Computed values

LDA predicts that the (11-20) surface of YCoO3 (R-3c) (7.9 Å film) has a mean NN distance of 1.918 Å, a slab thickness between the outermost nuclei of 7.211 Å and a min. internuclear distance of 1.807 Å. GGA-PBEsol gives Mg₂SnS₃(010) surface (Immm, #71) (8.2 Å slab) a mean NN distance of 2.611 Å, a slab thickness between the outermost nuclei of 5.764 Å and a min. internuclear distance of 2.521 Å. GGA-PBEsol gives CuSc(010) surface (Cmcm, #63) (9.9 Å slab) a mean NN distance of 2.643 Å, a slab thickness between the outermost nuclei of 7.584 Å and a min. internuclear distance of 2.619 Å. GGA-PBEsol gives AgCuClBr(112̄0) surface (P3m1, #156) (6.0 Å slab) a mean NN distance of 2.371 Å, a slab thickness between the outermost nuclei of 4.327 Å and a min. internuclear distance of 2.268 Å. GGA-PBE gives a (110)-cut slab of ZnO (thickness ≈ 10 Å, Cd substituted for the outermost Zn) a mean NN distance of 2.013 Å, a thickness excluding van der Waals radii of 8.632 Å and a distance from a substituted site to the nearest host atom in the film of 2.133 Å. GGA-PBEsol gives CoCu(112̄0) surface (P6̄m2, #187) (7.4 Å slab) a mean NN distance of 2.358 Å, a slab thickness between the outermost nuclei of 6.121 Å and a min. internuclear distance of 2.291 Å. GGA-PBEsol predicts that ZrTiO₄(100) surface (C2/m, #12) (15.2 Å slab) has a mean NN distance of 1.963 Å, a slab thickness between the outermost nuclei of 14.09 Å and a min. internuclear distance of 1.902 Å. GGA-PBEsol predicts that Y₂Sc₂Si₃(112̄0) surface (P6̄m2, #187) (7.1 Å slab) has a mean NN distance of 2.638 Å, a slab thickness between the outermost nuclei of 5.304 Å and a min. internuclear distance of 2.482 Å.